Calculated properties

KAu2SbSe4 (I-42m), on the lattice of KAg2SbSe4; PET-OMat-S (machine-learned potential) (remark: without LO-TO splitting); highest Γ-point phonon frequency 191 1/cm
AlB2P3 (P3m1); r2SCAN (remark: without LO-TO splitting); highest Γ-point phonon frequency 761 1/cm
La4N2S3 (C2/c), +3% uniaxial strain along [010], other dimensions held; PBEsol (remark: without LO-TO splitting); highest Γ-point phonon frequency 521 1/cm
PbZn3S2Te2 (R3m), on the lattice of CdZn3S2Te2; PET-OMat-S (machine-learned potential) (remark: without LO-TO splitting); highest Γ-point phonon frequency 317 1/cm
BaIn2Ga2 (I4/mmm); HSEsol+SOC (remark: without LO-TO splitting); highest Γ-point phonon frequency 222 1/cm
Zr2Ti2GeSi (P4mm), -1% biaxial strain in the (001) plane; r2SCAN (remark: without LO-TO splitting); highest Γ-point phonon frequency 349 1/cm
CaLa2TiO6 (R3); r2SCAN (remark: doubtful; without LO-TO splitting); highest Γ-point phonon frequency 695 1/cm
AuAlS2 (P6_3/mmc); PET-OMat-S (machine-learned potential) (remark: without LO-TO splitting); highest Γ-point phonon frequency 483 1/cm
ZrMoN2 (Pmmn); PET-MAD-S 1.6 (machine-learned potential) (remark: without LO-TO splitting); highest Γ-point phonon frequency 538 1/cm
Mg3CdZn4S8 (P3m1); r2SCAN (remark: without LO-TO splitting); highest Γ-point phonon frequency 421 1/cm
B2Al2N3As (Cmm2); HISS (remark: without LO-TO splitting); highest Γ-point phonon frequency 977 1/cm
ordered Pt3In0.5Al0.5 (P4/mmm); PBEsol (remark: without LO-TO splitting); highest Γ-point phonon frequency 252 1/cm